According to LDA, sulfur-site arsenic in InHS in P1̄, no. 2 (1-in-8 replacement) has a theoretical maximum gap around the Fermi energy of 0.874 eV and a theoretical energy gap between occupied and unoccupied states of 0.000 eV. At the HSE06 level, Al₄NP₂As in Pmm2, no. 25 shows a theoretical maximum gap around the Fermi energy of 1.540 eV and a theoretical energy gap between occupied and unoccupied states of 1.540 eV. At the PBEsol0 level, tungsten-site bismuth (5-fold site) in triclinic W₂La₂O₉ (1-in-4 replacement) shows a theoretical maximum gap around the Fermi energy of 2.879 eV, a theoretical energy gap between occupied and unoccupied states of 2.879 eV, a total spin magnetic moment of the cell of 1 μB and a maximum atom-resolved spin moment of 0.556 μB. According to HSE06, SnCoLi₂S₄ in Pc, no. 7 has a theoretical maximum gap around the Fermi energy of 3.006 eV, a theoretical energy gap between occupied and unoccupied states of 3.006 eV and a maximum atom-resolved spin moment of 2.592 μB. Experimentally, it has a band gap of 2.42 eV (monoclinic). According to PBEsol, antimony-site silicon in a sheet of Bi₄Sb₂SeTe₈ (1-in-4 replacement) has a theoretical maximum gap around the Fermi energy of 0.342 eV and a theoretical energy gap between occupied and unoccupied states of 0.000 eV. At the B3LYP level, a neutral N-on-P antisite (site 1 of 3) in Al3NP2 in P-4m2 (48-atom cell) shows a theoretical maximum gap around the Fermi energy of 1.653 eV and a theoretical energy gap between occupied and unoccupied states of 1.653 eV. According to r2SCAN+D3(BJ)-ATM, Bi₂BaF₁₂ in P1̄, no. 2 has a theoretical maximum gap around the Fermi energy of 5.431 eV and a theoretical energy gap between occupied and unoccupied states of 3.487 eV. At the HISS+SOC level, a neutral Cd-on-Pb antisite in PbCdSnS3 in P3m1 (24-atom cell) shows a theoretical maximum gap around the Fermi energy of 0.925 eV and a theoretical energy gap between occupied and unoccupied states of 0.925 eV. At the HSE06 level, molybdenum(VI) oxide in Pnna, no. 52 shows a theoretical maximum gap around the Fermi energy of 3.123 eV and a theoretical energy gap between occupied and unoccupied states of 3.123 eV. As measured, MoO3 (Pnma) has a band gap of 2.9 eV (crystalline). At the HSE12s level, Tl₂SeI₄ in I4/mmm, no. 139 shows a theoretical maximum gap around the Fermi energy of 1.943 eV and a theoretical energy gap between occupied and unoccupied states of 1.943 eV. According to HSE06, a neutral N vacancy (site 4 of 4) in ScIn6GaN8 in C2/m (32-atom cell) (remark: doubtful) has a theoretical maximum gap around the Fermi energy of 0.452 eV. According to HSE06+D3(BJ), tin-site indium (site 3 of 3) in Sn₃TiS₆Se₂ in P3m1, no. 156 (1-in-12 replacement) (remark: doubtful) has a theoretical maximum gap around the Fermi energy of 0.889 eV, a total spin magnetic moment of the cell of 0.000 μB and a maximum atom-resolved spin moment of 0.000 μB. At the HSE06 level, a neutral Se vacancy (site 1 of 5) in Zn6Se5Te in Cm (36-atom cell) shows a theoretical maximum gap around the Fermi energy of 2.200 eV and a theoretical energy gap between occupied and unoccupied states of 2.200 eV. According to DD-RSH-CAM, selenium-site bismuth in InAg₂BSe₄ in I4̄, no. 82 (1-in-16 replacement) has a theoretical maximum gap around the Fermi energy of 0.890 eV, a theoretical energy gap between occupied and unoccupied states of 0.890 eV and a total spin magnetic moment of the cell of 1 μB. According to r2SCAN+rVV10, barium-site scandium in TaLaBa₂O₆ in R3̄, no. 148 (1-in-8 replacement) has a theoretical maximum gap around the Fermi energy of 3.497 eV and a theoretical energy gap between occupied and unoccupied states of 0.491 eV. At the rVV10 level, a neutral S vacancy (site 2 of 3) in InGa7Se5S3 in P3m1 (48-atom cell) shows a theoretical maximum gap around the Fermi energy of 0.580 eV and a theoretical energy gap between occupied and unoccupied states of 0.580 eV. At the DD-r2SCANH level, sulfur-site iodine (5-fold site) in Y₂OS₂ in P2₁/c, no. 14 (1-in-16 replacement) shows a theoretical maximum gap around the Fermi energy of 3.207 eV, a total spin magnetic moment of the cell of 1 μB and a maximum atom-resolved spin moment of 0.092 μB. According to HSE06+D3(BJ), a neutral vacant hafnium site (next to 3 S and 3 Se) in TiHf₂SSe₅ in P3m1, no. 156 (simulation box of 36 atoms) (remark: doubtful: the cells may differ in a second way, such as a distortion that only some of them made, so their differences needn't come from the stated change) has a theoretical maximum gap around the Fermi energy of 0.682 eV and a theoretical energy gap between occupied and unoccupied states of 0.682 eV. At the HSE06 level, a neutral vacant bromine site (site 1 of 3) in molybdenum tetrabromide in C2/m, no. 12 (simulation box of 30 atoms) shows a theoretical maximum gap around the Fermi energy of 0.279 eV, a theoretical energy gap between occupied and unoccupied states of 0.197 eV, a total spin magnetic moment of the cell of 9 μB and a maximum atom-resolved spin moment of 2.163 μB. At the HSE06 level, a neutral Si interstitial in Ge3Si in I-42d (64-atom cell) shows a theoretical maximum gap around the Fermi energy of 0.796 eV. At the TM level, a neutral hydrogen interstitial defect in Al₄ZnO₇ in C2/c, no. 15 (simulation box of 48 atoms) shows a theoretical maximum gap around the Fermi energy of 3.828 eV and a theoretical energy gap between occupied and unoccupied states of 0.000 eV. At the HSE06 level, titanium-site vanadium (site 1 of 3) in ordered TiPtGe₀.₄Si₀.₆ in Imm2, no. 44 (1-in-10 replacement) (remark: doubtful) shows a theoretical maximum gap around the Fermi energy of 1.145 eV. At the M06-2X level, a neutral vacant tellurium site (site 6 of 6) in HgCd₂Mg₃Te₆ in Cm, no. 8 (simulation box of 36 atoms) shows a theoretical maximum gap around the Fermi energy of 4.175 eV and a theoretical energy gap between occupied and unoccupied states of 4.175 eV. At the LDA level, ordered PbS₀.₁₂₅Se₀.₇₅Te₀.₁₂₅ in Cmmm, no. 65 shows a theoretical maximum gap around the Fermi energy of 0.210 eV and a theoretical energy gap between occupied and unoccupied states of 0.210 eV.